Relaxed structures from a DFT study of interstitial C near the interface of amorphous SiO2 on amorphous InGaZnO4

They can include metastable forms and reference structures, such as a clean host or a free molecule. Learned potentials proposed many of the starting structures, and made any amorphous part.

A periodic cell (CGa20In20O150Si35Zn20, charge +2), relaxed in r2SCAN:
246
Lattice="11 0 0 0 11 0 0 0 26.3236" pbc="T T T"
O 6.616 4.504 0.033
O 4.321 7.402 0.028
O 7.717 9.967 0.143
Si 9.404 10.037 0.087
C 3.273 2.831 0.248
O 9.904 0.503 0.38
O 6.872 1.833 0.404
O 4.548 3.095 0.434
O 1.518 7.487 0.591
O 2.49 0.06 0.695
Ga 6.365 0.103 0.737
Zn 8.985 2.075 0.657
Zn 0.372 5.789 0.656
O 9.432 5.986 1.004
In 5.482 5.988 1.061
O 6.737 7.577 1.125
O 2.498 3.058 1.192
O 10.021 9.007 1.218
In 8.663 7.566 1.992
Ga 0.806 8.59 2.057
O 8.908 3.189 2.212
O 0.799 4.799 2.338
In 1.93 1.062 2.362
O 6.013 10.72 2.47
O 4.366 5.344 2.647
Zn 4.601 9.357 2.82
O 2.611 8.417 2.905
Ga 10.506 3.604 2.955
Zn 2.625 4.282 2.952
O 0.75 10.252 3.104
O 5.916 2.773 3.15
O 10.772 7.446 3.189
O 0.318 1.983 3.27
O 3.49 10.893 3.43
Zn 7.779 2.405 3.531
O 3.017 2.513 3.691
Ga 5.572 4.447 3.826
Zn 3.564 6.969 3.845
O 8.066 8.504 3.761
Zn 7.328 10.254 3.919
O 7.002 5.592 3.969
In 4.997 1.18 4.109
Zn 0.52 5.899 4.175
Ga 2.187 9.822 4.229
O 8.512 0.758 4.293
O 5.058 8.12 4.292
O 10.203 4.418 4.633
O 2.418 5.616 4.586
In 10.602 0.586 4.69
In 9.82 8.207 4.917
Zn 6.767 7.343 4.958
O 6.052 10.784 5.296
Ga 2.55 2.126 5.432
O 1.712 0.495 5.458
O 4.76 4.528 5.476
In 8.264 4.867 5.547
O 7.211 3.043 5.563
O 2.637 8.929 5.738
O 10.675 9.791 5.803
O 4.284 1.856 6.037
O 0.206 6.906 6.043
O 8.577 6.89 5.951
Zn 4.959 9.241 6.047
Ga 3.123 4.94 6.267
O 10.104 1.781 6.375
O 1.828 3.52 6.424
Zn 10.823 3.581 6.444
In 7.94 1.222 6.451
Ga 1.756 7.623 6.684
Ga 5.576 3.436 6.8
O 6.203 7.887 6.964
O 2.939 6.399 7.32
In 1.987 10.482 7.346
O 9.44 4.711 7.362
O 8.194 10.388 7.351
Ga 9.974 6.556 7.52
O 6.644 4.849 7.609
O 4.184 10.094 7.643
O 6.142 1.762 7.685
Zn 10.047 9.809 7.694
Ga 4.511 0.899 7.792
O 3.998 3.934 7.942
Ga 7.518 8.775 7.919
O 2.727 1.282 8.199
O 1.502 8.612 8.249
O 9.237 8.081 8.286
Zn 5.692 6.548 8.407
Zn 10.348 1.63 8.478
O 8.484 2.179 8.499
Ga 2.375 3.049 8.499
O 0.307 10.972 8.535
Ga 7.943 3.984 8.681
O 0.385 6.108 8.736
O 0.53 3.219 8.819
In 2.276 6.914 9.438
Ga 6.785 1.446 9.492
O 4.323 7.58 9.458
O 6.848 9.094 9.614
O 4.995 0.671 9.744
Ga 10.755 4.67 9.687
In 4.752 9.549 9.841
Zn 4.817 4.068 9.921
O 6.604 3.286 9.954
O 8.927 4.925 9.95
Zn 0.879 9.649 10.091
O 3.114 3.012 10.277
O 6.262 6.081 10.414
O 3.455 5.527 10.598
O 2.81 10.099 10.766
O 7.638 0.672 10.9
O 10.269 10.35 10.904
In 3.092 1.107 11.028
In 8.332 9.615 10.994
O 1.361 7.979 11.086
O 0.521 4.99 11.332
Ga 7.903 5.844 11.253
Ga 4.761 6.695 11.337
O 9.726 2.518 11.422
Zn 2.325 4.238 11.561
O 8.918 7.323 11.677
Ga 10.535 0.91 11.893
In 7.71 2.614 11.902
O 1.235 1.625 11.987
O 4.77 8.498 11.993
O 5.654 2.51 12.344
In 0.121 6.921 12.379
Zn 10.529 3.853 12.603
O 7.57 4.631 12.596
In 2.682 8.931 12.747
O 7.584 9.482 12.925
O 3.559 1.1 13.087
O 4.553 5.718 13.065
O 2.176 6.875 13.38
O 9.893 0.068 13.467
Si 5.072 1.527 13.537
O 2.438 4.175 13.482
Ga 5.753 9.188 13.517
O 5.908 0.135 13.631
O 10.186 5.513 13.627
Zn 8.501 7.878 13.597
O 10.397 8.403 13.721
O 1.35 10.181 13.733
Zn 7.877 0.18 13.941
In 5.924 4.211 13.92
Si 3.102 5.635 13.894
In 1.869 2.047 14.026
O 8.187 2.11 14.051
O 10.825 2.714 14.128
Si 10.83 9.9 14.168
O 6.569 7.688 14.357
O 4.066 9.22 14.46
O 5.069 2.516 14.787
Si 9.45 2.583 14.989
Si 9.734 5.478 15.183
O 8.621 6.671 15.386
O 9.069 4.058 15.547
O 3.429 5.684 15.471
O 6.354 5.263 15.562
Si 6.962 6.712 15.605
O 10.42 10.056 15.747
O 2.02 2.024 16.008
Si 4.046 9.691 16.033
O 0.026 5.726 16.097
O 9.748 1.597 16.227
O 5.397 10.562 16.232
O 7.916 10.823 16.314
O 2.747 10.534 16.445
Si 9.522 0.054 16.642
O 4.371 3.746 17.016
Si 3.577 5.127 16.991
O 6.629 7.411 17.015
O 4.193 8.438 17.019
Si 2.449 0.988 17.137
Si 6.535 0.201 17.155
O 6.303 1.79 17.322
O 2.072 4.936 17.581
Si 0.593 5.59 17.593
Si 5.232 7.51 17.832
Si 4.953 2.53 17.874
O 3.785 1.415 17.97
O 4.424 6.122 17.958
O 0.67 7.12 18.143
O 1.281 0.83 18.248
O 9.843 10.849 18.199
O 10.578 4.699 18.506
O 6.606 10.535 18.627
Si 10.906 0.734 19.063
O 10.187 2.168 19.287
O 5.357 3.114 19.339
O 5.718 8.127 19.259
O 2.699 8.362 19.444
Si 1.33 7.502 19.553
Si 10.399 3.687 19.753
Si 5.97 9.645 19.807
O 1.728 6.101 20.236
O 4.486 10.138 20.264
O 0.18 0.032 20.489
O 0.312 8.377 20.461
Si 4.806 3.881 20.625
O 0.709 3.712 20.683
O 3.201 3.884 20.672
O 5.24 5.446 20.698
Si 3.43 9.016 20.741
O 9.187 4.152 20.759
Si 1.885 4.725 21.025
O 6.876 9.719 21.139
Si 0.67 9.729 21.297
O 4.168 7.827 21.588
O 2.267 9.73 21.613
O 5.315 3.107 21.948
Si 5.098 6.54 21.877
O 6.623 6.932 22.226
Si 8.977 3.91 22.337
O 7.841 2.805 22.602
O 1.865 5.189 22.582
O 6.181 0.743 22.747
O 10.939 9.694 22.724
Si 6.868 10.271 22.673
Si 6.332 2.327 22.892
O 9.012 7.899 22.916
O 10.343 3.47 23.088
O 8.515 5.286 23.141
O 8.433 10.479 23.078
O 4.44 5.789 23.183
Si 7.871 6.807 23.199
Si 9.543 9.36 23.416
Si 2.996 5.281 23.706
O 6.163 9.254 23.695
O 3.168 3.716 24.204
O 5.939 2.753 24.433
O 3.12 0.869 24.622
Si 10.696 3.525 24.667
O 2.519 6.34 24.848
O 7.462 6.841 24.794
Si 2.554 2.376 24.89
O 0.941 2.491 24.945
O 9.796 9.331 25.01
O 10.956 5.023 25.23
O 2.804 9.144 25.214
O 9.257 3.197 25.425
In 8.607 5.231 25.64
In 6.242 8.505 25.563
Si 3.317 10.622 25.726
Si 2.764 7.621 25.826
Si 6.052 3.021 25.988
O 4.933 10.402 26.093

A periodic cell (CGa20In20O150Si35Zn20, charge +4), relaxed in r2SCAN:
246
Lattice="11 0 0 0 11 0 0 0 26.3236" pbc="T T T"
Si 8.979 9.716 0.026
O 4.644 10.156 0.067
O 6.553 1.742 0.348
O 9.321 0.303 0.513
O 4.842 3.839 0.458
O 1.493 7.55 0.543
Ga 6.164 0.053 0.691
O 2.203 2.597 0.725
Zn 8.821 3.104 0.783
In 5.18 5.787 0.836
O 2.051 10.436 0.842
O 9.379 6.04 0.938
O 6.411 7.387 1.02
O 9.492 8.863 1.248
Zn 0.224 6.223 1.345
In 8.225 7.361 2.013
Ga 1.323 8.793 1.98
Zn 2.881 3.963 2.124
In 2.005 1.065 2.22
O 1.058 4.779 2.396
O 6.159 10.69 2.477
O 9.022 3.603 2.575
O 4.297 5.362 2.699
Zn 4.768 9.344 2.784
O 2.959 8.478 2.887
O 0.233 7.445 3.035
Ga 10.772 3.608 3.084
O 0.344 1.896 3.177
O 6.046 2.832 3.174
O 0.87 10.202 3.191
O 3.613 10.98 3.321
O 3.073 2.57 3.502
Zn 7.891 2.446 3.581
Ga 5.641 4.526 3.768
Zn 3.821 6.975 3.838
O 8.167 8.474 3.759
O 7.104 5.678 3.889
Zn 7.512 10.263 3.869
In 5.146 1.188 4.05
Zn 0.893 5.898 4.212
Ga 2.385 9.939 4.248
O 8.627 0.807 4.275
O 5.265 8.193 4.36
In 10.714 0.602 4.696
O 10.546 4.475 4.737
In 10.072 8.168 4.665
O 2.594 6.148 5.035
Zn 6.936 7.381 5.059
Ga 2.668 2.221 5.271
O 6.274 10.872 5.302
O 1.823 0.568 5.436
In 8.513 4.89 5.373
O 4.888 4.563 5.457
O 7.385 3.131 5.601
O 10.585 9.812 5.726
O 8.77 6.902 5.833
O 2.783 9.034 5.754
O 4.361 1.857 5.948
O 0.326 7.029 6.045
Zn 5.141 9.314 6.041
In 7.989 1.198 6.406
O 10.182 1.812 6.385
O 1.991 3.564 6.381
Ga 3.32 4.986 6.376
Ga 2.032 7.529 6.538
Zn 10.965 3.614 6.562
Ga 5.756 3.511 6.764
O 6.345 7.935 7.006
In 2.132 10.485 7.317
O 9.491 4.766 7.353
Ga 10.08 6.626 7.442
O 3.171 6.426 7.503
Zn 10.129 9.79 7.603
O 4.355 10.149 7.63
O 8.259 10.52 7.586
Ga 4.612 0.971 7.736
O 6.237 1.832 7.651
O 6.666 4.919 7.694
O 4.117 3.904 7.927
Ga 7.617 8.837 7.988
O 1.624 8.624 8.182
O 2.834 1.271 8.255
O 9.321 8.108 8.28
Zn 10.398 1.612 8.422
Ga 2.464 3.058 8.447
Zn 5.692 6.609 8.399
O 8.572 2.232 8.532
O 0.39 10.971 8.487
Ga 8.035 4.054 8.643
O 0.598 3.249 8.74
O 0.455 6.136 8.708
In 2.331 6.972 9.42
Ga 6.921 1.466 9.459
O 4.4 7.652 9.531
Ga 10.81 4.708 9.639
O 5.129 0.715 9.739
O 6.925 9.072 9.688
In 4.843 9.614 9.832
Zn 4.918 4.139 9.867
O 6.696 3.29 9.978
O 8.987 4.943 9.978
Zn 0.947 9.643 9.97
O 3.186 3.067 10.246
O 6.268 6.057 10.445
O 3.488 5.583 10.592
O 2.857 10.131 10.728
O 10.356 10.361 10.835
In 3.149 1.142 10.928
O 7.748 0.705 10.951
In 8.436 9.576 11.003
O 1.369 8.04 11.071
Ga 7.931 5.882 11.231
O 0.551 5.004 11.315
Ga 4.785 6.75 11.34
O 9.812 2.553 11.415
Zn 2.383 4.283 11.518
O 8.934 7.364 11.691
Ga 10.605 0.923 11.828
O 1.293 1.644 11.939
In 7.787 2.718 11.859
O 4.786 8.539 12.038
O 5.736 2.549 12.392
In 0.158 6.934 12.364
Zn 10.622 3.872 12.612
O 7.623 4.694 12.617
In 2.696 8.981 12.724
O 7.599 9.49 12.937
O 3.609 1.099 13.019
O 4.557 5.744 13.076
O 9.888 0.068 13.364
O 2.431 4.191 13.446
O 2.184 6.9 13.362
Si 5.094 1.53 13.522
O 5.938 0.146 13.649
O 10.241 5.52 13.629
Zn 8.509 7.888 13.631
Ga 5.732 9.198 13.563
O 10.402 8.42 13.681
O 1.336 10.227 13.714
Zn 7.905 0.232 13.775
In 5.945 4.277 13.883
Si 3.095 5.647 13.891
In 1.911 2.048 13.968
O 8.2 2.121 14.014
O 10.839 2.692 14.114
Si 10.814 9.921 14.134
O 6.593 7.704 14.362
O 4.04 9.231 14.486
O 5.044 2.574 14.741
Si 9.457 2.576 14.978
Si 9.755 5.48 15.179
O 8.626 6.672 15.365
O 9.076 4.057 15.512
O 3.404 5.66 15.471
O 6.356 5.277 15.562
Si 6.969 6.726 15.63
O 10.327 10.063 15.68
O 2.083 2.027 15.95
O 0.014 5.734 16.125
Si 3.998 9.699 16.068
O 9.71 1.574 16.206
O 5.325 10.608 16.22
O 7.847 10.812 16.373
O 2.677 10.521 16.469
Si 9.452 0.033 16.634
O 4.355 3.736 17.035
Si 3.55 5.119 17.002
O 6.607 7.429 17.024
Si 2.408 0.995 17.132
O 4.17 8.459 17.066
Si 6.463 0.197 17.188
O 6.253 1.794 17.345
O 2.051 4.954 17.603
Si 0.546 5.539 17.633
Si 4.91 2.522 17.923
O 4.419 6.109 17.946
Si 5.207 7.507 17.86
O 3.732 1.409 17.979
O 1.182 0.94 18.178
O 9.834 10.78 18.166
O 0.532 7.016 18.291
O 10.548 4.567 18.468
O 6.428 10.521 18.652
Si 10.837 0.726 19.031
O 10.01 2.097 19.264
O 5.667 8.085 19.303
O 5.285 3.067 19.406
O 2.544 8.187 19.581
Si 10.252 3.611 19.733
Si 1.131 7.406 19.727
Si 5.823 9.62 19.845
O 2.951 3.857 20.314
O 4.313 10.021 20.304
O 0.19 0.045 20.441
O 0.125 8.389 20.53
Si 4.527 3.795 20.616
O 9.002 4.154 20.649
O 1.386 6.047 20.562
O 0.485 3.584 20.762
O 4.976 5.34 20.818
Si 3.272 8.911 20.842
Si 1.711 4.556 21.057
O 6.725 9.781 21.169
Si 0.541 9.747 21.322
O 3.984 7.735 21.722
O 2.118 9.659 21.699
O 4.757 2.987 22.003
Si 4.891 6.436 21.99
Si 8.676 3.913 22.201
O 6.439 6.869 22.182
O 7.34 3.068 22.379
O 1.942 4.653 22.655
O 10.718 9.842 22.703
Si 6.62 10.322 22.703
O 5.978 0.806 22.789
O 8.848 7.967 22.762
Si 5.957 2.401 22.895
O 9.885 3.142 22.976
O 8.511 5.36 23.041
Si 7.744 6.848 23.064
O 8.175 10.496 23.183
O 4.316 5.704 23.355
Si 9.338 9.407 23.362
O 5.828 9.296 23.647
Si 2.881 5.11 23.864
O 5.75 2.878 24.43
Si 10.475 2.851 24.427
O 0.981 2.358 24.57
O 2.12 6.35 24.646
O 7.357 6.925 24.669
O 3.048 3.811 24.84
O 9.696 1.421 24.994
O 2.67 9.108 25.041
O 9.624 9.241 24.964
O 3.064 0.951 25.218
Si 2.365 2.444 25.422
In 8.686 5.508 25.411
O 10.119 4.029 25.466
In 5.879 8.41 25.451
Si 2.571 7.571 25.61
Si 3.085 10.455 25.889
Si 6.058 3.116 25.987
O 4.124 7.225 26.042
C 9.376 1.434 26.238
O 7.331 4.144 26.223
O 7.348 9.838 26.221

A periodic cell (CGa20In20O150Si35Zn20), relaxed in r2SCAN:
246
Lattice="11 0 0 0 11 0 0 0 26.3236" pbc="T T T"
O 6.435 4.523 -0.001
O 7.594 10.015 0.05
Si 9.277 10.027 0.111
O 6.913 1.912 0.295
O 1.272 7.916 0.259
O 9.816 0.488 0.367
O 4.434 2.791 0.381
Zn 8.932 2.109 0.543
Ga 6.33 0.237 0.701
O 1.771 2.888 0.804
O 9.325 6.183 0.775
O 2.267 10.78 0.756
O 1.234 5.043 0.863
In 5.135 6.1 0.886
C 1.045 3.929 1.326
O 6.329 7.861 1.321
O 9.81 9.009 1.297
In 8.41 7.502 2.016
Ga 0.649 8.497 2.015
O 8.979 3.127 2.207
Zn 4.116 3.274 2.155
In 1.933 0.811 2.404
O 6.244 10.856 2.483
O 4.44 5.164 2.689
Zn 5.23 9.079 2.667
Ga 10.671 3.423 2.803
O 2.36 7.96 2.816
O 10.675 7.259 3.139
O 5.91 2.768 3.214
O 0.809 10.051 3.189
O 0.408 1.839 3.329
O 3.711 10.48 3.255
O 3.176 2.212 3.465
Zn 7.815 2.352 3.49
Zn 3.66 6.762 3.651
O 8.069 8.489 3.83
Ga 5.778 4.525 3.879
O 7.223 5.631 3.915
Ga 2.416 9.402 3.975
Zn 7.504 10.287 3.963
In 5.042 0.943 4.061
Zn 0.68 5.969 4.263
O 5.107 7.975 4.295
O 8.624 0.791 4.363
O 10.499 4.39 4.437
In 10.734 0.523 4.777
O 2.46 5.989 4.944
In 9.895 8.189 4.873
Zn 6.841 7.304 5.051
Ga 2.664 2.145 5.289
O 6.151 10.685 5.321
O 1.821 0.546 5.421
In 8.561 4.846 5.378
O 7.349 3.113 5.549
O 4.889 4.579 5.496
O 2.729 8.928 5.701
O 4.383 1.845 5.937
O 10.655 9.767 5.875
O 8.677 6.855 5.968
Zn 4.976 9.167 5.988
O 0.259 6.952 6.088
O 1.97 3.522 6.322
Ga 3.261 4.953 6.321
O 10.209 1.807 6.399
Zn 10.993 3.572 6.434
In 8.047 1.244 6.454
Ga 1.952 7.498 6.577
Ga 5.718 3.458 6.77
O 6.264 7.877 6.994
In 2.049 10.449 7.23
O 9.562 4.689 7.302
O 3.089 6.358 7.474
Ga 10.029 6.581 7.518
O 8.234 10.469 7.524
O 6.225 1.771 7.641
O 4.276 10.082 7.611
Ga 4.588 0.896 7.696
O 6.682 4.856 7.69
Zn 10.097 9.784 7.755
O 4.094 3.872 7.931
Ga 7.557 8.804 7.932
O 2.817 1.238 8.187
O 1.622 8.584 8.175
O 9.257 8.078 8.333
Zn 10.447 1.62 8.447
Zn 5.726 6.548 8.415
O 8.571 2.183 8.508
Ga 2.483 3.003 8.48
O 0.409 10.96 8.518
Ga 8.027 3.984 8.648
O 0.638 3.227 8.775
O 0.418 6.135 8.765
In 2.329 6.936 9.431
Ga 6.876 1.419 9.452
O 4.394 7.593 9.522
O 6.88 9.056 9.642
O 5.082 0.678 9.707
Ga 10.836 4.662 9.663
In 4.798 9.574 9.777
Zn 4.907 4.082 9.882
O 9 4.908 9.936
O 6.687 3.256 9.957
Zn 0.98 9.652 10.017
O 3.194 3.01 10.276
O 6.304 6.048 10.447
O 3.512 5.53 10.605
O 2.885 10.101 10.779
O 7.711 0.663 10.904
In 8.4 9.593 10.948
O 10.345 10.316 10.88
In 3.185 1.106 11.005
O 1.412 7.999 11.093
Ga 7.963 5.828 11.233
O 0.58 4.972 11.329
Ga 4.806 6.711 11.338
O 9.796 2.508 11.416
Zn 2.399 4.24 11.55
O 8.979 7.3 11.679
Ga 10.6 0.887 11.843
In 7.766 2.634 11.847
O 1.302 1.591 11.976
O 4.797 8.486 12.05
O 5.722 2.51 12.367
In 0.163 6.915 12.353
Zn 10.594 3.839 12.597
O 7.643 4.63 12.601
In 2.719 8.932 12.743
O 7.612 9.463 12.878
O 3.621 1.107 13.09
O 4.596 5.713 13.093
O 9.947 0.063 13.432
O 2.211 6.864 13.387
O 2.481 4.162 13.483
Ga 5.78 9.194 13.531
O 5.957 0.131 13.647
Si 5.13 1.532 13.556
O 10.242 5.505 13.624
Zn 8.532 7.878 13.582
O 10.431 8.393 13.714
Zn 7.933 0.197 13.776
O 1.388 10.166 13.78
In 5.982 4.214 13.909
Si 3.138 5.624 13.902
In 1.913 2.024 14.009
O 8.236 2.107 14.023
O 10.877 2.706 14.135
Si 10.853 9.891 14.166
O 6.623 7.738 14.415
O 4.086 9.236 14.496
O 5.132 2.523 14.806
Si 9.489 2.57 14.972
Si 9.774 5.471 15.17
O 8.659 6.658 15.389
O 9.113 4.048 15.536
O 3.436 5.677 15.49
O 6.378 5.28 15.559
Si 7.004 6.721 15.631
O 10.374 10.042 15.73
O 2.058 1.999 15.997
O 0.059 5.738 16.094
Si 4.057 9.71 16.063
O 9.757 1.581 16.215
O 5.365 10.642 16.247
O 7.893 10.831 16.399
O 2.738 10.509 16.515
Si 9.501 0.046 16.646
Si 3.587 5.143 17.015
O 4.358 3.748 17.056
O 6.679 7.391 17.063
O 4.256 8.464 17.055
Si 6.508 0.227 17.201
Si 2.448 0.988 17.161
O 6.298 1.818 17.407
O 2.084 5.003 17.625
Si 0.583 5.593 17.603
Si 4.934 2.545 17.939
Si 5.272 7.51 17.865
O 3.772 1.421 18.011
O 4.456 6.127 17.973
O 0.575 7.093 18.221
O 9.863 10.838 18.197
O 1.263 0.884 18.263
O 10.574 4.661 18.465
O 6.502 10.528 18.658
Si 10.879 0.772 19.063
O 10.115 2.183 19.256
O 5.712 8.104 19.312
O 5.299 3.133 19.414
O 2.571 8.31 19.496
Si 1.167 7.513 19.649
Si 10.298 3.703 19.736
Si 5.897 9.636 19.853
O 4.391 10.071 20.299
O 3.018 4.007 20.389
O 0.148 8.484 20.445
O 0.134 0.123 20.514
O 1.44 6.178 20.509
Si 4.599 3.882 20.647
O 9.008 4.217 20.595
O 0.543 3.731 20.754
Si 3.301 8.986 20.785
O 5.121 5.404 20.861
Si 1.754 4.713 21.08
O 6.818 9.786 21.161
Si 0.549 9.796 21.323
O 3.966 7.776 21.643
O 2.145 9.74 21.63
O 4.828 3.03 22.003
Si 4.955 6.551 21.986
Si 8.656 4.001 22.159
O 6.443 7.098 22.214
O 7.431 2.979 22.3
O 6.03 0.799 22.7
O 1.966 4.885 22.676
O 10.79 9.766 22.732
Si 6.741 10.347 22.696
Si 6.035 2.39 22.855
O 9.959 3.442 22.934
O 8.866 7.971 22.902
O 8.234 5.37 22.962
Si 7.697 6.903 23.178
O 8.295 10.54 23.171
O 4.367 5.843 23.347
Si 9.41 9.406 23.457
O 5.974 9.351 23.676
Si 2.882 5.439 23.875
O 5.813 2.816 24.397
Si 10.451 3.76 24.442
O 2.221 6.793 24.514
O 10.522 5.358 24.71
O 0.779 2.899 24.764
O 7.278 6.938 24.767
O 2.74 9.533 24.93
O 2.999 4.203 24.951
O 9.716 9.295 25.041
O 2.872 1.353 25.093
Si 2.259 2.823 25.429
O 9.189 3.344 25.415
In 8.293 5.25 25.62
Si 2.575 8.023 25.551
In 6.012 8.634 25.559
Si 3.193 10.877 25.787
Si 5.858 3.017 25.991
O 4.077 7.679 26.124
O 4.814 10.658 26.11
Zn 0.044 6.458 26.178

A periodic cell (CGa20In20O150Si35Zn20, charge +1, net moment 1 μB), relaxed in r2SCAN:
246
Lattice="11 0 0 0 11 0 0 0 26.3236" pbc="T T T"
Si 9.344 9.938 0.121
O 7.669 9.932 0.171
O 6.926 1.859 0.276
O 1.56 7.817 0.286
O 9.878 0.378 0.501
O 4.818 3.608 0.484
Zn 8.975 2.01 0.647
Ga 6.382 0.183 0.738
O 2.212 2.643 0.74
O 2.277 10.679 0.677
In 5.432 5.765 0.807
O 9.769 5.708 1.046
O 6.836 7.288 1.038
O 0.913 5.151 1.161
O 9.903 8.784 1.173
C 10.765 5.008 1.607
Zn 3.521 3.545 1.95
Ga 0.661 8.557 1.99
In 1.762 1.01 2.132
In 8.575 7.351 2.177
O 8.749 3.031 2.261
O 6.184 10.924 2.514
O 4.348 5.322 2.556
O 2.222 8.202 2.944
Ga 10.323 3.584 2.977
Zn 4.99 9.449 3.143
O 0.63 10.258 3.075
O 5.806 2.863 3.197
O 10.565 7.315 3.208
O 3.491 10.723 3.226
O 0.314 2.071 3.262
O 3.04 2.382 3.44
Zn 7.625 2.363 3.606
Zn 3.454 6.851 3.554
Ga 5.587 4.592 3.805
O 7.999 8.543 3.831
O 7.1 5.652 3.937
In 4.877 1.155 3.992
Ga 2.173 9.738 4.06
Zn 7.384 10.33 4.072
O 4.966 7.91 4.235
O 8.513 0.816 4.444
Zn 0.478 5.954 4.372
O 10.202 4.452 4.648
In 10.648 0.636 4.682
O 2.319 5.84 4.728
Zn 6.718 7.369 4.996
In 9.786 8.294 4.957
O 5.738 10.55 5.087
Ga 2.543 2.227 5.237
O 1.757 0.574 5.347
O 4.789 4.648 5.466
O 7.225 3.099 5.59
In 8.262 4.937 5.602
O 2.634 9.004 5.691
O 10.734 9.848 5.836
O 4.282 1.936 5.937
O 8.564 6.964 6.036
Zn 4.76 9.111 6.05
O 0.168 7.014 6.119
Ga 3.125 5.027 6.208
O 1.871 3.562 6.345
O 10.201 1.833 6.413
In 8.073 1.358 6.546
Zn 10.87 3.646 6.485
Ga 1.81 7.647 6.636
Ga 5.569 3.457 6.741
O 6.139 7.888 6.96
O 8.162 10.378 7.167
In 1.917 10.54 7.234
O 9.46 4.769 7.397
O 2.945 6.418 7.374
O 6.145 1.745 7.65
O 6.653 4.869 7.609
Ga 9.95 6.648 7.58
O 4.151 10.112 7.647
Ga 4.487 0.916 7.686
Zn 10.006 9.865 7.693
O 4.035 3.942 7.926
Ga 7.47 8.819 7.861
O 2.717 1.301 8.136
O 1.548 8.659 8.22
Ga 2.411 3.069 8.439
Zn 5.686 6.547 8.403
O 9.186 8.168 8.364
Zn 10.406 1.688 8.523
O 8.514 2.217 8.527
O 0.296 10.999 8.539
Ga 7.941 4.016 8.693
O 0.566 3.296 8.768
O 0.349 6.199 8.802
In 2.289 6.951 9.426
Ga 6.712 1.461 9.495
O 4.344 7.596 9.48
O 6.818 9.2 9.553
O 4.95 0.718 9.725
Ga 10.769 4.711 9.685
In 4.713 9.59 9.778
O 6.591 3.304 9.947
Zn 4.802 4.087 9.876
O 8.938 4.899 9.99
Zn 0.911 9.654 10.046
O 3.1 3.026 10.248
O 6.301 6.125 10.424
O 3.48 5.543 10.597
O 2.818 10.116 10.781
O 7.64 0.697 10.869
In 8.343 9.622 10.914
O 10.294 10.332 10.909
In 3.116 1.127 11.018
O 1.388 7.992 11.101
O 0.538 4.984 11.341
Ga 7.926 5.857 11.268
Ga 4.783 6.719 11.328
O 9.767 2.498 11.431
Zn 2.351 4.254 11.55
O 8.962 7.32 11.68
Ga 10.574 0.887 11.893
In 7.745 2.638 11.867
O 1.264 1.617 12.002
O 4.778 8.506 12.015
O 5.704 2.506 12.358
In 0.147 6.916 12.377
Zn 10.571 3.834 12.614
O 7.6 4.635 12.606
In 2.707 8.932 12.745
O 7.593 9.491 12.852
O 3.6 1.109 13.085
O 4.586 5.726 13.073
O 2.202 6.871 13.403
O 9.929 0.059 13.476
Si 5.11 1.533 13.549
O 2.472 4.174 13.477
Ga 5.776 9.194 13.513
O 10.231 5.5 13.644
Zn 8.529 7.912 13.573
O 5.939 0.136 13.662
O 10.424 8.395 13.734
Zn 7.916 0.195 13.831
O 1.383 10.171 13.761
In 5.956 4.221 13.922
Si 3.136 5.631 13.901
In 1.911 2.05 14.027
O 8.226 2.111 14.047
O 10.865 2.702 14.152
Si 10.86 9.889 14.184
O 6.647 7.73 14.376
O 4.105 9.201 14.492
O 5.102 2.53 14.796
Si 9.483 2.567 15.001
Si 9.777 5.471 15.197
O 8.67 6.663 15.413
O 3.473 5.653 15.482
O 9.117 4.046 15.567
O 6.38 5.293 15.559
Si 7.016 6.731 15.616
O 10.44 10.038 15.759
O 2.096 2.033 16.009
O 0.07 5.73 16.116
Si 4.087 9.684 16.058
O 9.762 1.57 16.238
O 5.428 10.567 16.257
O 7.945 10.779 16.411
O 2.784 10.53 16.459
Si 9.549 0.028 16.67
Si 3.637 5.123 17.01
O 6.674 7.432 17.028
Si 2.504 0.991 17.138
O 4.425 3.739 17.067
O 4.231 8.453 17.08
Si 6.559 0.181 17.206
O 6.353 1.779 17.363
O 2.133 4.976 17.613
Si 0.633 5.571 17.609
Si 5.004 2.516 17.917
Si 5.285 7.51 17.86
O 3.834 1.401 17.991
O 4.497 6.112 17.972
O 1.329 0.852 18.241
O 0.646 7.066 18.245
O 9.922 10.806 18.218
O 10.653 4.625 18.491
O 6.552 10.526 18.686
Si 10.967 0.723 19.064
O 10.202 2.131 19.269
O 5.762 8.086 19.308
O 5.402 3.072 19.4
O 2.677 8.213 19.555
Si 10.407 3.643 19.744
Si 1.242 7.467 19.675
Si 5.956 9.611 19.867
O 3.137 4.004 20.347
O 4.452 10.023 20.336
O 0.284 0.084 20.509
O 1.472 6.123 20.536
O 0.244 8.456 20.477
Si 4.71 3.827 20.63
O 9.12 4.131 20.625
O 0.658 3.657 20.763
Si 3.412 8.898 20.833
O 5.273 5.333 20.87
Si 1.859 4.662 21.057
O 6.858 9.741 21.194
Si 0.679 9.767 21.339
O 4.12 7.699 21.695
O 2.26 9.645 21.689
O 4.897 2.963 21.991
Si 5.115 6.466 22.006
Si 8.784 3.902 22.18
O 6.607 6.995 22.266
O 7.485 2.986 22.355
O 2.112 4.828 22.651
Si 6.835 10.311 22.727
O 6.111 0.76 22.788
O 9.042 7.984 22.786
O 10.928 9.801 22.756
Si 6.093 2.358 22.888
O 10.038 3.233 22.961
O 8.517 5.332 22.964
Si 7.94 6.865 23.123
O 8.409 10.553 23.104
O 4.544 5.718 23.369
Si 9.52 9.425 23.404
O 6.179 9.282 23.761
Si 3.075 5.242 23.857
O 5.854 2.834 24.418
Si 10.623 3.465 24.447
O 2.448 6.593 24.621
O 0.926 2.576 24.725
O 10.767 5.112 24.677
O 7.676 6.922 24.742
O 3.054 4.003 24.9
O 3.038 9.339 24.941
O 9.744 9.306 25.001
O 3.196 1.202 25.054
Si 2.392 2.584 25.444
O 9.407 3.201 25.502
In 8.729 5.248 25.485
Si 2.89 7.88 25.627
In 6.295 8.474 25.612
Zn 0.778 6.234 25.791
Si 3.338 10.729 25.806
Si 6.115 3.135 25.974
O 6.952 4.537 26.167
O 4.378 7.416 26.172
O 4.923 10.47 26.226
